Simulation summary

BEEF-vdW run on (112̄0)-oriented Zr₃MoAl₂N₂ surface (P3m1), 7.9 Å film (remark: doubtful: it includes the strain energy of another functional's geometry) finished: surface energy per unit area = 1.82 J m-2
MACE-MPA-0 (machine-learned potential) run on (001)-oriented TaNi₄P₂ surface (P4₂/mnm), 8.7 Å film finished: surface energy per unit area = 1.88 J m-2
SG4 run on (010)-oriented Ti₂ZnGe₃ surface (Amm2), 5.5 Å film (remark: doubtful: it includes the strain energy of another functional's geometry) finished: surface energy per unit area = 2.10 J m-2
PET-OMat-S (machine-learned potential) run on (100)-oriented Mn₃Fe surface (I4/mmm), 3.5 Å film finished: surface energy per unit area = 2.62 J m-2
PET-OMat-S (machine-learned potential) run on (100)-oriented MoNi₅ surface (Cmmm), 3.6 Å film finished: surface energy per unit area = 2.39 J m-2
HSE06 run on HfTaCN (P3m1), (11-20) surface, 9.3 Å film (remark: doubtful: it includes the strain energy of another functional's geometry) finished: surface energy per unit area = 3.32 J m-2
LDA run on (100)-oriented Sn₃Si₆C surface (Imm2), 7.8 Å film (remark: doubtful: it includes the strain energy of another functional's geometry) finished: surface energy per unit area = 0.86 J m-2
PET-MAD-S 1.6 (machine-learned potential) run on MgTi2C (R-3m), (11-20) surface, 9.2 Å film finished: surface energy per unit area = 2.30 J m-2
r²SCAN run on (101̄0)-oriented Sc₃CoGa₃Sn₂ surface (P6̄2m), 18.0 Å film finished: surface energy per unit area = 0.87 J m-2
HISS run on LiInSe₂ (lithium selenoindate) (R3̄m), (112̄0) face, 11.7 Å film (remark: doubtful: it includes the strain energy of another functional's geometry) finished: surface energy per unit area = 0.41 J m-2
MACE-MPA-0 (machine-learned potential) run on (112̄0)-oriented YAgAl₄Ge₂ surface (R3̄m), 10.5 Å film finished: surface energy per unit area = 0.84 J m-2
vdW-DF3-opt2 run on Y3RhNi (P21/m), (010) surface, 7.9 Å film (remark: doubtful: it includes the strain energy of another functional's geometry) finished: surface energy per unit area = 1.33 J m-2
PET-OMat-S (machine-learned potential) run on (111)-oriented Ti₃Te surface (Pm3̄m), 11.8 Å film finished: surface energy per unit area = 1.07 J m-2
GGA-PBEsol run on (100)-oriented YRh₂As₂ surface (P4/nmm), 8.3 Å film finished: surface energy per unit area = 1.21 J m-2
MEAM (force field) run on Co3Cu4 (R3m), (11-20) surface, 3.7 Å film finished: surface energy per unit area = 1.69 J m-2
SCAN+rVV10 run on (010)-oriented Sc₄CoSb surface (C2/c), 12.2 Å film (remark: doubtful: it includes the strain energy of another functional's geometry) finished: surface energy per unit area = 1.00 J m-2